Simulation summary

With hybrid DFT (HSE06), we obtain for the (001) surface of CsAuTeSe2 (C2/c) (10.9 Å film) a calculated bandgap energy of 2.30 eV.
With hybrid DFT (HSE06), we obtain for a (010) slab of ZnInGeAs3 (Cm) (8.2 Å film) a calculated min. direct gap of 1.053 eV.
With DFT (PBEsol), we obtain for a (001) slab of ZrCoGe (Pnma) (10.7 Å film) a surface formation energy of 2.63 J m⁻².
With DFT (r2SCAN), we obtain for Y substituting for Ta in Ta (Im-3m) (1 in 32) a lattice constant a of 3.320 Å, a mean dopant-site bond length (CN = 8) of 2.963 Å and a ΔV/V (per-atom volumes) of 1.303 %.
With hybrid DFT (HSE06), we obtain for a two-dimensional (2D) nanosheet of NbW2S3Te3 (Cm) (1 layer) a density of states N(E) averaged over approximately EF ± 0.2 eV of 0.282 states/eV per atom.
Calculations on B2 TiCo with DFT (r2SCAN) yield a density of states N(E) averaged over approximately EF ± 0.4 eV of 0.641 states/eV per atom, a spin polarization near the Fermi level of 63.45 % and a highest spin moment of any atom of 1.389 μB.
With DFT (r2SCAN), we obtain for a neutral Ga-on-Sc antisite defect in ScRuGa5 (P4/mmm) (28-atom cell) a density of states N(E) averaged over approximately EF ± 0.4 eV of 0.403 states/eV per atom.
With DFT (PBEsol), we obtain for the (100) surface of Sc2CoSi2 (P4/mbm) (15.2 Å film) a surface formation energy of 1.95 J m⁻².